Within r²SCAN, ZnBeTe2 (space group Pmc21) is found to have a ΔE_f of -0.50 eV/atom.
TiV2O4 (space group Fd-3m) was studied in HSE06, where its ΔE_f equals -2.85 eV/atom.